DFT results

amorphous In19Se81 | r²SCAN+rVV10 (remark: a learned potential made the glass) | material density: 4.88 g cm⁻³
amorphous Al63Y20Zr17 oxide | r²SCAN+rVV10 (remark: a learned potential made the glass) | material density: 4.111 g cm⁻³ | elastic modulus (E): 142.065 GPa | cation coordination number (mean): 5.228 | avg. bond length: 2.000 Å | formation energy per atom: -3.438 eV per atom